Computed values

* bare α-quartz SiO2(0001), closed by siloxane bridges, etch step (*O)4Si + HF(g) + NH3(g) → (*O)3SiF + *OH + NH3(g) (HF breaking the Si-O back bond, with NH3 as the proton's relay), 1.44 nm² surface cell: RPBE//r2SCAN+rVV10 (remark: r2SCAN+rVV10 missed its lab check on barriers; the products lie above the transition state; the saddle covers only part of the step) activation energy from the adsorbed state 0.36 eV, barrier height relative to the separated reactants -0.06 eV
* (111) surface of silicon with one H atop every top-layer Si atom, etch step (*Si)3SiH + H2(g) → (*Si)2SiH2 + *SiH (H2 breaking the Si-Si back bond), 1.15 nm² surface cell: r2SCAN+rVV10 (remark: this method missed its lab check on barriers) activation energy from the adsorbed state 2.76 eV, TS energy relative to separated reactants 2.75 eV, E_a,rev 1.90 eV
* adsorbate-free Si(001)-(2×1), reaction BH3(g) → BH2* + H* (dissociative adsorption) at the two atoms of one dimer (bare Ge and bare Ge), 2.36 nm² surface cell: RPBE//r2SCAN+rVV10 (remark: r2SCAN+rVV10 missed its lab check on barriers) activation energy from the adsorbed state 0.15 eV, transition state energy with respect to the isolated reactants -0.77 eV, reverse reaction barrier 0.14 eV
* β-Si3N4(0001) with 6.0 NH2 and 6.0 NH per nm², etch step (*N)2(*NH)Si(NH2) + FNO(g) → (*N)2(*NH)SiF + NH2(NO)(g) (FNO replacing NH2), 1.50 nm² cell: HSE06-D3(BJ)//r2SCAN+rVV10 with a CCSD(T) cluster correction (remark: r2SCAN+rVV10 missed its lab check on barriers; a lower path may exist) activation energy from the adsorbed state 0.61 eV, TS energy relative to separated reactants 0.50 eV, energy barrier of the back reaction from the adsorbed products 2.59 eV